1. amorphous oxide of In and Zn in the atomic ratio 1:2, In atom (bonded to 6 O; 3.84 Å from the defect) at an O vacancy (charge 0; the missing O was bonded to 2 In and 1 Zn; nearest metals In at 1.6 Å, Zn at 1.6 Å, In at 2.1 Å, Zn at 2.9 Å and Zn at 3.2 Å): HSE06 on r2SCAN geometries (remark: such values missed their lab check, which had only other elements; a learned potential made the glass; the sign means little, as η is near 1) C_Q (e²qQ/h) of ¹¹⁵In 184 MHz
2. a-In–Ga–Zn–O with cation ratio In:Ga:Zn = 1:4:1, In atom (with a share of the trapped electrons; neighbours O at 2.10, 2.14, 2.25, 2.34 and 2.59 Å; nearest metal Ga at 2.91 Å; 1.86 Å from the defect) at an O vacancy with one H 2.6 Å away (charge -1; as H on metal; the missing O was bonded to 1 In and 2 Ga; the metals nearest to the vacant site are Ga at 1.4 Å, In at 1.9 Å, Ga at 2.1 Å, Zn at 3.1 Å and Ga at 3.4 Å): LAK on r2SCAN geometries (remark: such values missed their lab check, which had only other elements; a learned potential made the glass; metals trap two of the electrons, and in HSE06 such forms are almost never as stable as charge +1) C_Q (e²qQ/h) of ¹¹⁵In -191 MHz, electric field gradient asymmetry parameter 0.49
3. amorphous oxide of In and Zn in the atomic ratio 1:3, In atom (bonded to 4 O and 1 H; to 5 O without the defect; 1.83 Å from the defect) at an O vacancy holding one H (charge +1; as H on metal; the missing O was bonded to 1 In and 3 Zn; nearest metals In at 1.8 Å, Zn at 2.1 Å, Zn at 2.2 Å, Zn at 2.2 Å and In at 3.3 Å): LAK on r2SCAN geometries (remark: such values missed their lab check, which had only other elements; a learned potential made the glass) C_Q (e²qQ/h) of ¹¹⁵In 175 MHz
4. amorphous InGaZnO₄, In atom (bonded to 5 O; 2.73 Å from the defect) at an O vacancy with one H 2.7 Å away (charge -1; as H on metal; the missing O was bonded to 1 In and 3 Zn; the metals nearest to the vacant site are In at 1.4 Å, Zn at 2.2 Å, Zn at 2.4 Å, Zn at 3.0 Å and In at 3.2 Å): HSE06 on r2SCAN geometries (remark: such values missed their lab check, which had only other elements; a learned potential made the glass; metals trap two of the electrons, and in HSE06 such forms are almost never as stable as charge +1; includes a lasting rearrangement of the glass) C_Q (e²qQ/h) of ¹¹⁵In 286 MHz
5. amorphous In-Ga-Zn oxide (In:Ga:Zn = 2:1:1), In atom (bonded to 6 O; 3.72 Å from the defect) at interstitial H (charge -1; as H on metal; nearest metals In at 1.8 Å, In at 2.7 Å, Zn at 2.8 Å, Zn at 2.9 Å and Zn at 3.5 Å): r2SCAN (remark: such values missed their lab check, which had only other elements; a learned potential made the glass; usually not the lowest form at this charge) C_Q (e²qQ/h) of ¹¹⁵In 111 MHz, electric field gradient asymmetry parameter 0.86
6. amorphous In₂O₃, In atom (bonded to 5 O at 2.06 to 2.36 Å), undefected host, quenched structure no. 6: r2SCAN with semicore states (remark: such values missed their lab check, which had only other elements; a learned potential made the glass) C_Q (e²qQ/h) of ¹¹⁵In -324 MHz
7. amorphous oxide of In and Ga in the atomic ratio 1:2, In atom (bonded to 5 O at 2.09 to 2.29 Å), undefected host, quenched structure no. 4: LAK on r2SCAN geometries (remark: such values missed their lab check, which had only other elements; a learned potential made the glass) C_Q (e²qQ/h) of ¹¹⁵In -251 MHz
8. amorphous In-Ga oxide (In:Ga = 3:1), In atom (bonded to 5 O; 3.62 Å from the defect) at interstitial H (charge +1; as a hydroxyl; nearest metals Ga at 2.4 Å, In at 2.6 Å, In at 2.7 Å, In at 2.8 Å and In at 3.1 Å): HSE06 on r2SCAN geometries (remark: such values missed their lab check, which had only other elements; a learned potential made the glass) C_Q (e²qQ/h) of ¹¹⁵In 317 MHz